Calculated properties

Task: estimate the GGA-PBE result for HfGeO4 (hafnium germanate) (space group P21/m) (remark: without LO-TO splitting).
Answer: highest phonon wavenumber at q = 0 (without LO–TO splitting) 853 cm⁻¹

Q: What does GGA-PBE give for ordered Hf0.5Ti0.5GeSi (space group F222) (remark: without LO-TO splitting)?
A: The highest phonon wavenumber at q = 0 (without LO–TO splitting) is 360 cm⁻¹.

Task: estimate the DFT-LDA result for cubic tungstia (-0.8% strain applied along the [001] axis) (remark: without LO-TO splitting).
Answer: highest phonon wavenumber at q = 0 (without LO–TO splitting) 639 cm⁻¹

Task: estimate the DFT-LDA result for HfSi7C8 (space group P3m1) (remark: without LO-TO splitting).
Answer: highest phonon wavenumber at q = 0 (without LO–TO splitting) 925 cm⁻¹